When TiAl (titanium aluminide) (P4/mmm, #123) (CuAu-type (L1₀), [110] tension under uniaxial stress) is calculated with r2SCAN (remark: past the first instability in r2SCAN), the Cauchy stress at 16.2% tensile strain is 10.3 GPa and the Cauchy stress at 17.5% tensile strain is 8.94 GPa.

When Ga vacancy near the interface of coherently strained Al₀.₅Ga₀.₅N on GaN(0001) (GaN side of interface 2, the N-face (000-1) of GaN facing Al₀.₅Ga₀.₅N, 4.2 Å in, 4 N neighbours) is calculated with HSE06 (remark: one site in one model; the defect moves or rebonds away from this site; this method missed its lab check), the Fermi-contact term A_iso for N-14, atom of highest spin density, q = +4 is 62.5 MHz.

We ran LAK on r2SCAN geometries on 3C-SiC:V (F-43m, [V] = 3.0×10²¹ cm⁻³, 6.25% of Si sites) (without spin-orbit coupling, r2SCAN cell size and shape kept as before doping, periodically spaced neutral dopants, local point group -42m) (remark: not checked against measurements; another form is close in energy, and other methods may prefer it) and found that its total moment μ_tot per dopant is 1 μB, its V magnetic moment is 0.99 μB and its magnetic moment μNN on the neighbors of V is -0.09 μB.

We ran HISS + transition-state theory with r2SCAN prefactors on hydrogen interstitial (H_i) in a-InGaZnO₄ quenched at a rate of 270 K/ps (168-atom supercell, sample 1) (remark: a learned potential made the glass; the activation energy is too high, to judge by measurements) and found that its log10 of the diffusion prefactor in cm²/s (charge +1, 100 to 400 °C) is -0.8.

We ran rev-vdW-DF2 on Ni(dmap)2 adsorbed on Ni/Si-terminated NiSi(111) precovered with 13.0 Si per nm² (1.54 nm² cell, dmap: 1-dimethylamino-2-propoxide) (remark: the search may have missed a lower arrangement of the layer) and found that its minimum adsorbate–surface O–Si distance is 1.79 angstrom, its C-C bond length of the adsorbed species is 1.52 angstrom, its d_max(Ni-O) within the adsorbate is 1.93 angstrom, its d_max(C-O) within the adsorbate is 1.46 angstrom, its d_max(Ni-N) within the adsorbate is 1.97 angstrom and its d_max(C-N) within the adsorbate is 1.50 angstrom.

When a Zn atom (with a share of the trapped electrons; neighbours O at 2.02, 2.06 and 2.09 Å; nearest metal Ga at 2.52 Å; 1.53 Å from the defect) at an O vacancy (charge 0; the missing O was bonded to 2 Ga and 1 Zn; nearest metals Zn at 1.5 Å, Ga at 1.6 Å, Ga at 2.5 Å, Zn at 3.0 Å and Ga at 3.3 Å) in amorphous gallium-zinc oxide (1:1 Ga:Zn) is calculated with HSE06 ΔSCF on r2SCAN geometries (remark: not checked against measurements; a learned potential made the glass), the Zn 2p chemical shift in binding energy, referenced to the average of all Zn sites in the defect-free film is 0.24 eV.

When a free-standing (001) film of 6 cation layers cut from monoclinic (P21/c) Hf0.5Zr0.5O2 (Hf and Zr in alternate planes, 2×1 cell, bare, doped with 1 Be for Hf and 1 O vacancy per 53 Å² cell, dopants in the outermost cation layer at the face with the lower vacuum level before doping) is calculated with PBEsol on r2SCAN+rVV10 geometries (remark: not checked against measurements), the doping energy per Be atom, wurtzite BeO source and m-HfO₂ sink is 0.467 eV per Be and the vacuum-level shift on doping at the face where the level was initially higher minus that at the face where it was initially lower is 0.23 eV.

When the band of the N-Si stretch of SiH bonded to two N and O (mixed with the symmetric N-C stretch of CH3 bonded to N; one mode per cell) at the reacting site after the step Hf-O-H* + SiH(NMe2)3 → Hf-O-SiH(NMe2)2* + HNMe2 (earlier: HfCl4 binds at O-H and loses Cl as HCl, then H2O replaces the grafted group's Cl with OH, releasing HCl (three times)) on α-cristobalite SiO₂(101) surface with 4.9 single silanol groups per nm² (computational cell 1.6 nm² in area) is calculated with rev-vdW-DF2 (remark: not checked against measurements; the product may have lower forms), the infrared intensity per cell for polarization perpendicular to the surface is 2.2 km/mol.

When diffusion of the Zr_In-V_In complex in zinc blende indium(III) phosphide (path: the lowest for long-range travel, charge -2) is calculated with PBEsol, the migration barrier Em is 1.45 eV.

We ran LAK on r2SCAN geometries on an O atom (bonded to 1 Ga and 2 Zn; 3.13 Å from the defect) at an O vacancy (charge +2; the missing O was bonded to 1 Ga and 3 Zn; nearest metals Zn at 2.0 Å, Zn at 2.0 Å, Ga at 2.2 Å, Zn at 2.8 Å and Ga at 3.0 Å) in amorphous 1:3:6 indium-gallium-zinc oxide (remark: such values missed their lab check; a learned potential made the glass; includes a lasting rearrangement of the glass; the sign means little, as η is near 1) and found that its C_Q(¹⁷O) is -5.25 MHz.

We ran HSE06 on chromium-doped wurtzite GaN (25% of cation sites) (fully relaxed, single Ga₃₆Cr₁₂N₄₈ SQS, single domain) (remark: not checked against measurements; an electronic state is unsure) and found that its e33 piezoelectric coefficient is 1.16 C m⁻², its e31 piezoelectric coefficient is -0.40 C m⁻², its e15 piezoelectric coefficient is -0.01 C m⁻² and its e31,f is -0.86 C m⁻².

When the elementary step SiI₃OCH₃* → SiI₂OCH₃* + I* on the Si-terminated ZrSi₂(021) surface, axes c < a < b is calculated with rev-vdW-DF2, the Si–I distance in the transition state, breaking bond is 2.76 angstrom, the transition-state imaginary-mode wavenumber with immobile slab atoms, sign dropped is 23 cm^-1, the Bader charge on the adsorbate in the transition state (net) is -0.35 e and the ZPE correction to the forward barrier is -0.02 eV.

When vacancy-mediated Sn diffusion in TaC (tantalum monocarbide) (Fm-3m, #225) (at a Ta lattice site with a paired Ta vacancy, rich limits bounded by the pure elements or by spontaneously forming vacancies, no competing compounds included) is calculated with PBEsol on r2SCAN geometries (remark: the same calculation in r2SCAN missed its lab check; diffusion in real samples may be far faster), the activation energy of diffusion with equilibrium vacancies, Ta-rich is 8.54 eV and the activation energy of diffusion with equilibrium vacancies, C-rich is 8.11 eV.

We ran r2SCAN molecular dynamics on the recoil ejection of HfF4 from the surface of rearranged form of fluorinated monoclinic HfO2(-111), with F, then modified (O replaced by 2 F: 4.6 per nm²) (kick along the outward normal to the group HfF4 as a whole with ligands that it shared with its neighbours, which has 2 Hf-F and 2 F-Hf bonds to the surface and whose Hf lies 1.26 Å below the highest atom, 1.31 nm² cell at 0 K, one trajectory after a recoil of 4.253 eV) (remark: may be off, as the trajectory didn't conserve energy well) and found that its magnetic moment summed over the atomic spheres of the HfF₄ at 467.03 fs is 0.00 μB, its magnetic moment summed over the atomic spheres of the HfF₄ at 578.03 fs is 0.00 μB and its magnetic moment summed over the atomic spheres of the HfF₄ at 695.02 fs is 0.00 μB.

We ran r2SCAN ΔSCF on r2SCAN+rVV10 geometries on a C atom (in C4O4W; bonded to O and W) of the adsorbed product of the step W(CO)5* → W(CO)4* + CO* (earlier: W(CO)6 dissociates at its bond to CO) on clean Ta(110) surface (θ = 0.81 nm⁻²) (remark: its lab check passed, but had no case like this; the product may have lower forms) and found that its C 1s binding energy (referenced to the Fermi level, calibrated to one measured line) is 285.44 eV.

We ran HSE06 on the O_As-As_Ga complex in zinc blende gallium(III) arsenide (F-43m, #216) (charge 0, spin 1/2, about C3v symmetry, nucleus: As with 4 Ga at 2.45 to 2.48 Å, 8.31 Å from the atom with the most spin, mean of 6 alike) (remark: this charge is never the stable one; the cell is far too small for this state; the isotropic part lacks core polarization; in a test radical the isotropic part was over 25% off the all-electron value) and found that its ⁷⁵As A-tensor principal value closest to zero is 58.0 MHz, its intermediate-magnitude principal value of the ⁷⁵As hyperfine tensor is 59.4 MHz and its ⁷⁵As hyperfine principal component Azz (largest in magnitude) is 66.1 MHz.

We ran r2SCAN+rVV10 on tetragonal HfO₂ (P42/nmc) doped with carbon on 3.12% of the anion sites, charge-balanced by oxygen vacancies on 3.12% of the O sites (no external stress, supercell composition Hf₃₂C₂O₆₀) (remark: this method missed its lab check; the tetragonal cell is distorted, and is tetragonal only on average) and found that its energy difference from the polar Pca2_1 phase, E − E(Pca2_1) is -15.4 meV per formula unit.

We ran r2SCAN on an O atom (bonded to 3 Ga; 1.57 Å from the defect) at interstitial H (charge +1; as a hydroxyl; nearest metals Ga at 2.5 Å, Ga at 2.6 Å, Ga at 2.6 Å, Ga at 2.7 Å and Ga at 3.3 Å) in amorphous gallium-zinc oxide (5:1 Ga:Zn) (remark: such values missed their lab check; a learned potential made the glass; includes a lasting rearrangement of the glass) and found that its C_Q(¹⁷O) is -3.04 MHz and its η (EFG) is 0.77.

We ran r2SCAN on r2SCAN+rVV10 geometries on an unsupported 6-cation-layer Hf₀.₅Zr₀.₅O₂ (101) slab cleaved from the tetragonal P42/nmc phase (hkl in the 3.6 × 3.6 × 5.2 Å setting, alternating-plane Hf/Zr ordering, unpassivated, 1 Zn-substituted Hf sites and 1 O vacancy per 45 Å² cell, dopants in the first cation layer from the surface) (remark: the same calculation in r2SCAN+rVV10 missed its lab check; the doped film is only metastable; the doped film is only metastable with the dopants in the middle; includes a rearrangement of a face with the dopants in the middle) and found that its Zn dopant segregation energy from the center of the film (negative favors segregation) is -0.993 eV per Zn.

We ran r2SCAN on cleavage along a (111) plane doped with Ge at Ir sites in Ir (iridium) (Fm-3m, #225) (Ge areal density 3.91 nm⁻², i.e. 1 per 4 in-plane primitive cells, uncharged cell, interlayer spacing 2.22 Å at the cut) and found that its energy per unit area to pull the two halves far apart without relaxation is 4.501 J/m².

We ran HSE06 on r2SCAN geometries on a Ga atom (bonded to 4 O; to 5 O without the defect; 2.42 Å from the defect) at an O vacancy holding two H (charge 0; as two H on metals; the missing O was bonded to 3 Ga; nearest metals Ga at 1.6 Å, Ga at 2.1 Å, Ga at 2.4 Å, In at 3.3 Å and Ga at 3.4 Å) in amorphous indium-gallium oxide (1:1 In:Ga) (remark: such values missed their lab check; a learned potential made the glass; includes a lasting rearrangement of the glass) and found that its ⁷¹Ga QCC (C_Q) is 18.8 MHz.

When the V_N-In_Ga complex in wurtzite gallium(III) nitride (charge 0, spin 1/2, about Cs symmetry, nucleus: Ga with 3 N at 1.95 Å, with the most spin) is calculated with r2SCAN on HSE06 geometries, the ⁶⁹Ga quadrupole coupling constant is 24.2 MHz and the spin-up minus spin-down electron count in the atom's Voronoi cell is 0.238 electrons.

When an ordered monolayer of the thiol C18H38S (R-SH → RS* + ½ H2, R = octadecyl) on bare CoSi2(111), ending in a Si-Co-Si trilayer (4.1 molecules per nm², 2 per cell) is calculated with rev-vdW-DF2 (remark: this kind of calculation missed its lab check; such tilts were far too large), the mean θ_tilt (tail axis to surface normal) is 43 degrees.

When F_i defect in amorphous In-Ga oxide, cation ratio In:Ga = 2:1 (site where it relaxes to a fluoride ion in the -1 charge state, F coordinated to Ga (1.98 Å) and In (2.26 Å), Fermi level at the CBM, relative to ½F₂) is calculated with HSE06 (remark: a learned potential made the glass; not checked against measurements; one site in one model), the formation energy in charge state -1 is -2.89 eV.